With r2SCAN+D3(BJ), we obtain for Xe (space group Im-3m) (at 1.5 GPa) a median of the energy distribution of optical transitions of 10.53 eV.

Calculations on NiN4H6O4 (space group C2/m) with GAM yield a median of the energy distribution of optical transitions of 5.266 eV.

Calculations on Al2NP (space group R3m) (+1.6% biaxial strain in the (10-10) plane) with AK13 yield a median of the energy distribution of optical transitions of 6.413 eV.

Calculations on Ag2HgSiS4 (space group Pmn21) (-3% biaxial strain in the (001) plane) with r2SCAN yield a median of the energy distribution of optical transitions of 5.565 eV, a strain-induced change in total energy of 10.37 meV/atom and a mean biaxial stress (tension positive) of -2.366 GPa.

Calculations on Ag2HfSeO6 (space group R3, No. 146) with r2SCAN yield a median of the energy distribution of optical transitions of 7.148 eV.

Calculations on KHSe (space group Cc, No. 9) with HSE06+BSE yield a median of the energy distribution of optical transitions of 5.827 eV.

With r2SCAN, we obtain for NaGaTe2 (space group P-4m2, No. 115) (on the lattice of AgGaTe2) a median of the energy distribution of optical transitions of 4.879 eV.

Calculations on AgAlS2 (space group Amm2) (on the lattice of AgAlSe2) with PBEsol (remark: doubtful: a control may not isolate what it is meant to, or may not be quite as described) yield a median of the energy distribution of optical transitions of 4.915 eV.

Calculations on Ba2CdSe2F2 (space group P-4m2, No. 115) with r2SCAN yield a median of the energy distribution of optical transitions of 6.063 eV.

With r2SCAN, we obtain for CuGaO2 (space group Pna21) (-0.8% uniaxial strain along [001]) a median of the energy distribution of optical transitions of 4.554 eV, a strain-induced change in total energy of 0.246 meV/atom and a uniaxial tensile stress (negative in compression) of -0.980 GPa.

With r2SCAN, we obtain for ZnCu2GeSe4 (space group I-4, No. 82) a median of the energy distribution of optical transitions of 3.231 eV.

With PBEsol, we obtain for K2MgCl2I2 (space group I4/mmm, No. 139) (at 1.5 GPa) a median of the energy distribution of optical transitions of 7.880 eV.

Calculations on low quartz (silica) (+2.4% shear strain between [11-20] and [0001]) with PBEsol yield a median of the energy distribution of optical transitions of 12.79 eV, a strain-induced change in total energy of 1.222 meV/atom and a shearing stress of 1.267 GPa.

Calculations on LiNbCoAl (space group F-43m) (-2.4% uniaxial strain along [110]) with SG4 yield a median of the energy distribution of optical transitions of 2.170 eV, a strain-induced change in total energy of 6.278 meV/atom and a uniaxial tensile stress (negative in compression) of -6.416 GPa.

Calculations on MgC2 (magnesium acetylide) (space group P42/mnm, No. 136) (-0.8% biaxial strain in the (001) plane) with MGGAC yield a median of the energy distribution of optical transitions of 7.576 eV.

Calculations on ZnO (zinc oxide) (space group F-43m, No. 216) with r2SCAN yield a median of the energy distribution of optical transitions of 7.955 eV.

Calculations on BaSrLaBiO6 (space group Cm, No. 8) (on the lattice of BaSrLaTaO6) with PBEsol yield a median of the energy distribution of optical transitions of 7.478 eV.

With r2SCAN, we obtain for ordered Cd0.25Zn0.75O (space group R-3m, No. 166) a median of the energy distribution of optical transitions of 7.656 eV.

With PBEsol, we obtain for SrSbAsO6 (space group P312, No. 149) a median of the energy distribution of optical transitions of 9.425 eV.

With MN15-L, we obtain for HfPtS3Te (space group P3m1, No. 156) (+4.5% uniaxial strain along [0001]) a median of the energy distribution of optical transitions of 3.264 eV.

With PBEsol, we obtain for Ag2CaSiS4 (space group Pmn21) (+3% biaxial strain in the (001) plane, other dimensions held) a median of the energy distribution of optical transitions of 5.426 eV, a strain-induced change in total energy of 15.60 meV/atom and a mean biaxial stress (tension positive) of 3.591 GPa.

Calculations on Sb2STe2 (space group P2/m, No. 10) (+2% uniaxial strain along [010]) with r2SCAN+D3(BJ) yield a median of the energy distribution of optical transitions of 1.821 eV, a strain-induced change in total energy of 2.247 meV/atom and a uniaxial tensile stress (negative in compression) of 1.199 GPa.

With PBEsol, we obtain for Y2ScAlN4 (space group I-4m2, No. 119) a median of the energy distribution of optical transitions of 4.099 eV.

With HSE06+BSE, we obtain for Rb3CoH6 (space group Fm-3m, No. 225) (+2.4% biaxial strain in the (111) plane, other dimensions held) a median of the energy distribution of optical transitions of 7.053 eV.

With DSH, we obtain for CaHF (calcium hydride fluoride) (space group P-43m, No. 215) a median of the energy distribution of optical transitions of 12.37 eV.

Calculations on Ca5Bi2O2 (space group P4/mmm, No. 123) (+3.6% biaxial strain in the (001) plane, other dimensions held) with PBEsol yield a median of the energy distribution of optical transitions of 3.345 eV, a strain-induced change in total energy of 23.73 meV/atom and a mean biaxial stress (tension positive) of 4.287 GPa.

With r2SCAN, we obtain for cubic double perovskite strontium aluminum tantalate a median of the energy distribution of optical transitions of 9.750 eV.

With r2SCAN, we obtain for Al7N3Sb2As2 (space group P1, No. 1) (on the lattice of Ga7N3Sb2As2) a median of the energy distribution of optical transitions of 4.267 eV.

With TPSS, we obtain for MgTe (space group Fm-3m) a median of the energy distribution of optical transitions of 4.403 eV.

Calculations on trirutile-type MgBi2O6 (-1% biaxial strain in the (001) plane) with r2SCAN yield a median of the energy distribution of optical transitions of 4.888 eV, a strain-induced change in total energy of 2.047 meV/atom and a mean biaxial stress (tension positive) of -2.286 GPa.

Calculations on Sn3P4 (space group P-43m, No. 215) with AM05 yield a median of the energy distribution of optical transitions of 3.333 eV.

Calculations on Ba2OTe (space group P4/nmm, No. 129) (-1% biaxial strain in the (001) plane) with rSCAN yield a median of the energy distribution of optical transitions of 5.861 eV.